First-principles data

| Formula | Theory | Remark | Adiabatic electron affinity (AEA) [eV] |
|---|---|---|---|
| gaseous CH3CCHC(CH2)CH3 | ωB97M-V//ωB97X-D3(BJ) | not checked against measurements | 1.05 |